DFT results

tetragonal Mn₃Co₄Ga (space group #139) was studied in DFT-PBEsol, where its lowest optical phonon frequency at Γ (imaginary shown as negative) equals 173.8 1/cm. Within DFT-PBEsol, trigonal CaMg₅P₄ (space group #164) is found to have a lowest optical phonon frequency at Γ (imaginary shown as negative) of 90.31 1/cm. trigonal Ni₂Ag₂In₅Bi (space group #156) was studied in SevenNet-0 (machine-learned potential), where its lowest optical phonon frequency at Γ (imaginary shown as negative) equals 25.24 1/cm. Within DFT-PBEsol, hexagonal Ti₄NiGaN₂ (space group #187) is found to have a lowest optical phonon frequency at Γ (imaginary shown as negative) of 85.02 1/cm. rhombohedral Ru₂Co₂NiAl₅ (space group #166) was studied in DFT-PBEsol, where its lowest optical phonon frequency at Γ (imaginary shown as negative) equals 125.8 1/cm. Within DFT-r2SCAN, tetragonal V₂CoNi₂Si₄ (space group #107) is found to have a lowest optical phonon frequency at Γ (imaginary shown as negative) of 128.3 1/cm. Within EAM (force field), trigonal Au₇Ag₂ (space group #162) is found to have a lowest optical phonon frequency at Γ (imaginary shown as negative) of 45.61 1/cm. tetragonal MnPt₂Al (space group #123) was studied in PET-OMat-S (machine-learned potential) (remark: not the ground state), where its lowest optical phonon frequency at Γ (imaginary shown as negative) equals 69.07 1/cm. Ca2BiF (space group P4/nmm) was studied in optB88-vdW, where its lowest optical phonon frequency at Γ (imaginary shown as negative) equals 50.49 1/cm. Within rVV10, monoclinic Sn₃Se₃S (space group #11) is found to have a lowest optical phonon frequency at Γ (imaginary shown as negative) of 27.82 1/cm. V4W3Cr (space group P4/mmm) was studied in DFT-PBEsol, where its lowest optical phonon frequency at Γ (imaginary shown as negative) equals 51.39 1/cm. beta′-TiCu₄ was studied in PET-OMAD-S (machine-learned potential), where its lowest optical phonon frequency at Γ (imaginary shown as negative) equals 156.5 1/cm. orthorhombic calcium zirconate (CaZrO₃) (space group #63) was studied in rigid-ion Morse (force field), where its lowest optical phonon frequency at Γ (imaginary shown as negative) equals 94.49 1/cm. Ta5Mo2 (space group C2/m) was studied in PET-OMat-S (machine-learned potential), where its lowest optical phonon frequency at Γ (imaginary shown as negative) equals 89.48 1/cm. Within PET-OMat-S (machine-learned potential), orthorhombic MnFe₃PtPd (space group #25) is found to have a lowest optical phonon frequency at Γ (imaginary shown as negative) of 78.02 1/cm. tetragonal CoPt₂Pd₂ (space group #139) was studied in PET-OMat-S (machine-learned potential), where its lowest optical phonon frequency at Γ (imaginary shown as negative) equals 72.55 1/cm. Within MACE-MPA-0 (machine-learned potential), CrRh2 (space group P-62m) is found to have a lowest optical phonon frequency at Γ (imaginary shown as negative) of 85.62 1/cm. TiFePt2 (space group I4/mmm) was studied in PET-OMat-S (machine-learned potential), where its lowest optical phonon frequency at Γ (imaginary shown as negative) equals 94.19 1/cm. Within DFT-PBEsol, hexagonal Ba₂AuCuAs₂ (space group #187) is found to have a lowest optical phonon frequency at Γ (imaginary shown as negative) of 60.12 1/cm. monoclinic Ti₇Nb₃ (space group #12) was studied in DFT-PBEsol, where its lowest optical phonon frequency at Γ (imaginary shown as negative) equals 51.46 1/cm. orthorhombic CaAuZn₂ (space group #63) was studied in DFT-PBEsol, where its lowest optical phonon frequency at Γ (imaginary shown as negative) equals 62.90 1/cm. tetragonal Sc₄IrBi₂ (space group #140) was studied in MACE-MPA-0 (machine-learned potential), where its lowest optical phonon frequency at Γ (imaginary shown as negative) equals 50.76 1/cm. hexagonal MgLaRu (space group #189) was studied in DFT-PBEsol, where its lowest optical phonon frequency at Γ (imaginary shown as negative) equals 28.61 1/cm. tetragonal Ti₂MoNi (space group #123) was studied in EAM (force field), where its lowest optical phonon frequency at Γ (imaginary shown as negative) equals 151.3 1/cm. Within PET-OMAD-S (machine-learned potential), monoclinic Ti₃V₂C₅ (space group #12) is found to have a lowest optical phonon frequency at Γ (imaginary shown as negative) of 229.0 1/cm. orthorhombic ZrTiAs₂Te₂ (space group #44) was studied in DFT-PBEsol, where its lowest optical phonon frequency at Γ (imaginary shown as negative) equals 105.2 1/cm. Within MACE-MPA-0 (machine-learned potential), tetragonal Zr₅AgIn₄ (space group #123) is found to have a lowest optical phonon frequency at Γ (imaginary shown as negative) of 43.17 1/cm. tetragonal Mg₅STe₄ (space group #119) was studied in PET-MAD-S 1.6+D3(BJ) (machine-learned potential), where its lowest optical phonon frequency at Γ (imaginary shown as negative) equals 39.45 1/cm. tetragonal AgBGeO₄ (space group #82) was studied in DFT-PBEsol, where its lowest optical phonon frequency at Γ (imaginary shown as negative) equals 97.04 1/cm. Within DFT-PBEsol, SrAu2SnSe4 (space group I222) is found to have a lowest optical phonon frequency at Γ (imaginary shown as negative) of 21.83 1/cm. Within PET-MAD-S 1.6 (machine-learned potential), tetragonal MgLaY (space group #107) is found to have a lowest optical phonon frequency at Γ (imaginary shown as negative) of 95.07 1/cm. trigonal Hf₃TiP₄ (space group #156) was studied in SevenNet-0 (machine-learned potential), where its lowest optical phonon frequency at Γ (imaginary shown as negative) equals 67.48 1/cm.